Simulation summary

Compound; System; Functional; Remark; Distance from Ir to its nearest neighbor [Å]
additional iridium atom in the amorphous Al2SiO5 matrix; for q = +1, averaged over cells with only the lowest-energy site of each counted; DFT-r2SCAN; "this method missed its lab check; a learned potential made the glass"; 2.06